PBEsol on rescaled r²SCAN geometries run on ZrC [Fm-3m], cleavage on the (110) plane, cut between atomic planes 1.67 Å apart, with Zr and C outermost on both sides (remark: not checked against measurements) finished: relaxed work of separation (both faces together, in the 1×1 cell) = 7.12 J/m², rigid work of separation (both faces together, unrelaxed) = 7.63 J/m², peak traction (in rigid separation, estimated at r2SCAN's peak opening) = 46.2 GPa
PBEsol on rescaled r²SCAN geometries run on Ir (iridium) [Fm3̄m], brittle cleavage parallel to the (310) crystallographic plane, fracture between adjacent planes of atoms initially 0.61 Å apart (remark: not checked against measurements) finished: relaxed work of separation (both faces together, in the 1×1 cell) = 7.07 J/m², rigid work of separation (both faces together, unrelaxed) = 7.50 J/m², peak traction (in rigid separation, estimated at r2SCAN's peak opening) = 45.6 GPa
r²SCAN on rescaled PBEsol geometries run on Co (cobalt metal) [P6₃/mmc], (0001) cleavage with Mo replacing Co atoms at the fracture plane, molybdenum sheet concentration 4.78/nm², equivalent to 1 in every 4 primitive planar cells, neutral supercell, split at an interlayer distance of 1.98 Å (remark: not checked against measurements) finished: relaxed work of separation (both faces together) = 4.42 J/m²
PBEsol on rescaled r²SCAN geometries run on C [Fd-3m], cleavage on the (100) plane, cut between atomic planes 0.89 Å apart, reconstructed in a cell of 2.52 × 5.03 Å (remark: not checked against measurements; may be of another magnetic state) finished: relaxed work of separation (both faces together, for the lowest structure found in r2SCAN) = 10.26 J/m²
RPBE on rescaled r²SCAN geometries run on Al (aluminium) [Fm3̄m], (111) cleavage with Au replacing Al atoms at the fracture plane, gold sheet concentration 3.63/nm², equivalent to 1 in every 4 primitive planar cells, neutral supercell, split at an interlayer distance of 2.30 Å (remark: not checked against measurements) finished: relaxed work of separation (both faces together) = 1.363 J/m²
HSE06 on r²SCAN geometries run on NaCl (common salt) [Fm3̄m], brittle cleavage parallel to the (211) crystallographic plane, stepped fracture surface, lateral cell size 7.92 Å by 9.69 Å (remark: not checked against measurements) finished: relaxed work of separation (both faces together, for the lowest structure found in r2SCAN) = 0.754 J/m²
PBEsol on rescaled r²SCAN geometries run on Cu (copper) [Fm3̄m], (111) cleavage with Hf replacing Cu atoms at the fracture plane, hafnium sheet concentration 4.52/nm², equivalent to 1 in every 4 primitive planar cells, neutral supercell, split at an interlayer distance of 2.06 Å (remark: not checked against measurements) finished: relaxed work of separation (both faces together) = 2.95 J/m²
RPBE on rescaled r²SCAN geometries run on Ru (elemental ruthenium) [P6₃/mmc], (0001) cleavage through a layer of interstitial H, 2 H per primitive in-plane unit cell (planar density 31.58 × 10¹⁴ cm⁻²), electrically neutral cell, fracture plane between layers originally 2.13 Å apart (remark: not checked against measurements) finished: relaxed work of separation (both faces together) = 0.384 J/m²
RPBE on rescaled r²SCAN geometries run on TiN (titanium(III) nitride) [Fm3̄m], brittle cleavage parallel to the (110) crystallographic plane, cleaved between atomic layers 1.50 Å apart, each surface terminated by both Ti and N (remark: not checked against measurements) finished: relaxed work of separation (both faces together, in the 1×1 cell) = 4.77 J/m², rigid work of separation (both faces together, unrelaxed) = 5.52 J/m², peak traction (in rigid separation, estimated at r2SCAN's peak opening) = 40.3 GPa
r²SCAN+rVV10 on r²SCAN geometries run on NiAl (nickel monoaluminide) [Pm3̄m], brittle cleavage parallel to the (100) crystallographic plane, cleaved between atomic layers 1.43 Å apart, one surface Ni-terminated and the other Al-terminated (remark: not checked against measurements; r2SCAN probably overstates the clean faces' magnetism) finished: relaxed work of separation (both faces together, in the 1×1 cell) = 5.71 J/m², rigid work of separation (both faces together, unrelaxed) = 5.85 J/m², peak traction (in rigid separation, estimated at r2SCAN's peak opening) = 30.8 GPa
PBEsol on rescaled r²SCAN geometries run on TiAl3 [I4/mmm], cleavage on the (001) plane, D022 structure, cut between atomic planes 2.14 Å apart, with Al outermost on one side and Ti and Al on the other (remark: not checked against measurements; may be of another magnetic state) finished: relaxed work of separation (both faces together, in the 1×1 cell) = 3.54 J/m², rigid work of separation (both faces together, unrelaxed) = 4.04 J/m², peak traction (in rigid separation, estimated at r2SCAN's peak opening) = 23.5 GPa
r²SCAN+rVV10 on r²SCAN geometries run on Mo (molybdenum) [Im3̄m], (100) cleavage through a layer of interstitial H, 1 H per primitive in-plane unit cell (planar density 10.07 × 10¹⁴ cm⁻²), electrically neutral cell, fracture plane between layers originally 1.58 Å apart (remark: not checked against measurements; may depend on the slab's thickness; r2SCAN probably overstates the clean faces' magnetism) finished: relaxed work of separation (both faces together) = 5.65 J/m²
r²SCAN+rVV10 on r²SCAN geometries run on RhAl (rhodium aluminide) [Pm3̄m], brittle cleavage parallel to the (110) crystallographic plane, cleaved between atomic layers 2.10 Å apart, each surface terminated by both Rh and Al (remark: not checked against measurements) finished: relaxed work of separation (both faces together, in the 1×1 cell) = 4.55 J/m², rigid work of separation (both faces together, unrelaxed) = 4.81 J/m², peak traction (in rigid separation, estimated at r2SCAN's peak opening) = 32.2 GPa
r²SCAN run on Pt (platinum) [Fm3̄m], brittle cleavage parallel to the (110) crystallographic plane, fracture between adjacent planes of atoms initially 1.39 Å apart (remark: not checked against measurements; a lower, probably false magnetic state was set aside) finished: relaxed work of separation (both faces together, in the 1×1 cell) = 4.19 J/m², rigid work of separation (both faces together, unrelaxed) = 4.51 J/m², peak traction (in rigid separation) = 27.7 GPa, opening at the peak traction = 0.6 Å, rigid work of separation per broken bond = 0.52 eV